DFT results

crystal & symmetry & system & method & result & measured \\
\hline
claudetite (arsenious oxide) & - & - & G0W0 with spin-orbit coupling & calculated bandgap 6.01 eV & band gap 4.0 eV (monoclinic) \\
Nb5Ge3 & I4/mcm & (112) surface & r²SCAN & work function 3.77 eV & - \\
Nb$_{3}$N$_{2}$ & #167 & - & r2SCAN+DMFT at 600 K & magnetic-ion PDOS normalized to the total DOS at the poorer DMFT gap edge (0 when the gap is absent or determined by a wide band) 0.00 % & - \\
Al$_{8}$BiAs$_{7}$ & #216 & - & r²SCAN & clamped-ion permittivity ε$_{∞}$ computed with the r2SCAN functional 8.81 & - \\
FeRh$_{10}$B$_{3}$ & #225 & double counting: fixed, kelvin: 600 & r2SCAN+DMFT at 600 K with a fixed double counting & magnetic-ion PDOS normalized to the total DOS at the poorer DMFT gap edge (0 when the gap is absent or determined by a wide band) 0.00 % & - \\
ZrInSn & I41/amd & (114) surface & r²SCAN & work function 4.07 eV & - \\
Cu$_{2}$CoTeO$_{6}$ & #24 & - & r2SCAN+DMFT at 600 K, paramagnetic & maximum root-mean-square z component of the instantaneous local moment in DMFT 2.88 Bohr magnetons; largest long-lived local moment along one axis in paramagnetic DMFT 2.85 Bohr magnetons; paramagnetic bandgap E$_{g}$ calculated with DMFT 2.91 eV & - \\
TiNb$_{2}$C$_{3}$ & #71 & - & r2SCAN+DMFT at 600 K with a fixed double counting & magnetic-ion PDOS normalized to the total DOS at the poorer DMFT gap edge (0 when the gap is absent or determined by a wide band) 0.00 % & - \\